Simulation summary

DFT (r2SCAN) run on Si at the coincidence interface of Ir(111) with bcc Ta(110), most stable site, one solute atom per 0.77 nm², matched at 6:5 surface cells, rotated by 19.5°, Ta strained by 0.8% and -1.3% (remark: an idealized interface, with no sites tried inside the Ta) finished: smallest Si-Ir spacing around the Si solute = 2.39 Å, smallest Si-Ta spacing around the Si solute = 2.58 Å, QTAIM charge of the Si solute = 0.99 e, Voronoi volume of the Si solute = 13.5 Å³